Simulation summary

Crystal; Space group; System; Method; Result
Sr3Ca3HfO8; C2/m; +2% uniaxial strain along [001], other dimensions held; HSE06; "mean nearest-neighbour (NN) spacing 2.296 Å; shortest center-to-vertex distance in the Hf coordination polyhedron 2.094 Å; distance from Hf to its farthest first-shell neighbor 2.130 Å"
Sn₄CdS₄Te; I4/m; constrained to the Pb₄CdS₄Te lattice; r2SCAN; "mean nearest-neighbour (NN) spacing 2.638 Å; average of the 6 shortest interatomic distances from the Sn site 3.061 Å"